According to r2SCAN meta-GGA, W4SiB (space group P4/mcc) has an elastic tensor component C<sub>11</sub> of 528 GPa, an elastic tensor component C<sub>12</sub> of 217 GPa, an elastic tensor component C<sub>13</sub> of 218 GPa, an elastic tensor component C<sub>33</sub> of 506 GPa, an elastic tensor component C<sub>44</sub> of 163 GPa and an elastic tensor component C<sub>66</sub> of 183 GPa.
At the r2SCAN meta-GGA level, Hf4GaSi3 (space group Pmm2) shows a DOS at the Fermi level (SOC included) of 0.35 per eV per atom.
According to r2SCAN meta-GGA, Ce<sub>2</sub>ClNO (space group P3m1, trigonal) has a d<sub>NN</sub>(Ce–N) of 2.27 Å, a d<sub>NN</sub>(Ce–O) of 2.34 Å and a d<sub>NN</sub>(Ce–Cl) of 3.19 Å.
At the r2SCAN+U level, Fe<sub>2</sub>O<sub>16</sub>P<sub>5</sub> (space group P2/c, monoclinic) shows a density of states at the Fermi level of 0.21 per eV per atom.